Simulation summary

Ti3OsIr [I4mm, tetragonal]
functional: r2SCAN
formation energy: -0.78 eV per atom